| Compound | Symmetry | Method | Remark | Pugh ratio (K/G) | P-wave velocity V<sub>P</sub> [km/s] | Transverse sound velocity [km/s] | v<sub>m</sub> [km/s] | Debye temperature (Θ<sub>D</sub>) [K] | κ<sub>L</sub>,min [W m-1 K-1] |
|---|---|---|---|---|---|---|---|---|---|
| monoclinic SnHfMg<sub>2</sub>N<sub>4</sub> | P2/m | DFT-r2SCAN | - | 1.42 | 6.95 | 4.19 | 4.63 | 616 | 1.7 |
| HfTiCoRh | F-43m | DFT-r2SCAN | metallic, and in good metals electrons carry most of the heat | 2.56 | 5.03 | 2.55 | 2.86 | 341 | 0.91 |
| rhombohedral CdMgTe<sub>2</sub> | R3m | r2SCAN+rVV10 | - | 3.05 | 3.48 | 1.66 | 1.87 | 172 | 0.36 |
| rhombohedral SnAu<sub>2</sub>Mg<sub>4</sub> | R-3m | DFT-r2SCAN | metallic, and in good metals electrons carry most of the heat | 3.36 | 3.45 | 1.59 | 1.80 | 194 | 0.49 |
| triclinic Ni<sub>2</sub>CoMn<sub>3</sub>P<sub>6</sub>O<sub>24</sub> | P1 | r2SCAN+U | - | 3.10 | 7.70 | 3.66 | 4.12 | 542 | 1.6 |
| monoclinic ZnPtSr<sub>2</sub> | P2<sub>1</sub>/m | DFT-r2SCAN | metallic, and in good metals electrons carry most of the heat | 2.05 | 3.13 | 1.70 | 1.90 | 185 | 0.39 |
| tetragonal WNd<sub>2</sub>C<sub>2</sub> | P4<sub>2</sub>/mnm | DFT-r2SCAN | metallic, and in good metals electrons carry most of the heat | 1.85 | 5.05 | 2.83 | 3.15 | 361 | 0.88 |
| FeB-type HfB | - | DFT-r2SCAN | metallic, and in good metals electrons carry most of the heat | 1.17 | 5.98 | 3.78 | 4.16 | 528 | 1.4 |
| tetragonal RuLaSb<sub>2</sub> | P4/nmm | r2SCAN+rVV10 | metallic, and in good metals electrons carry most of the heat | 1.75 | 4.28 | 2.44 | 2.71 | 276 | 0.60 |
| cubic Fe<sub>4</sub>NbTi | F-43m | DFT-r2SCAN | metallic, and in good metals electrons carry most of the heat | 1.69 | 6.14 | 3.53 | 3.92 | 491 | 1.3 |
| tetragonal IrNb<sub>2</sub>Ti<sub>2</sub> | I4/mmm | DFT-r2SCAN | metallic, and in good metals electrons carry most of the heat | 2.92 | 5.24 | 2.54 | 2.86 | 335 | 0.89 |
| orthorhombic PdRh<sub>3</sub>Ge<sub>2</sub> | Pmc2<sub>1</sub> | DFT-r2SCAN | metallic, and in good metals electrons carry most of the heat | 3.34 | 5.03 | 2.33 | 2.62 | 323 | 0.92 |